Computed values

Task: estimate the DFT (r2SCAN) result for the (11-23) facet of Tm2Rh3Ge (R-3m).
Answer: work function 3.91 eV

Task: estimate the r2SCAN+rVV10 result for the (0001) facet of Nb2CSe2 (P-3c1).
Answer: work function 5.25 eV

Task: estimate the DFT (r2SCAN) result for the (010) facet of LaGa6 (C2/m).
Answer: work function 3.91 eV

Task: estimate the DFT (r2SCAN) result for the (40-1) facet of eta2-CuAl (C2/m).
Answer: work function 4.43 eV

Q: What does DFT (r2SCAN) give for the (21-30) surface of Zr6Ru6OsAl (R-3)?
A: The work function is 3.56 eV.

Q: What does DFT (r2SCAN) give for the (001) facet of W2SiB2 (Pmmn)?
A: The work function is 4.65 eV.

Task: estimate the DFT (r2SCAN) result for the (010) surface of FePd3In (Cmmm).
Answer: work function 4.43 eV

Q: What does DFT (r2SCAN) give for the (110) facet of MgSiB2 (P42/mmc)?
A: The work function is 4.12 eV.

Task: estimate the DFT (r2SCAN) result for the (113) facet of Ti9N7 (P-1).
Answer: work function 3.08 eV

Task: estimate the DFT (r2SCAN) result for the (010) facet of NaNb2O4 (Pmmn).
Answer: work function 1.54 eV

Q: What does DFT (r2SCAN) give for the (001) surface of K3Na3Be4Zn2P6 (C2/m)?
A: The work function is 1.33 eV.

Task: estimate the DFT (r2SCAN) result for the (103) facet of SrZn4 (I4/mmm).
Answer: work function 3.50 eV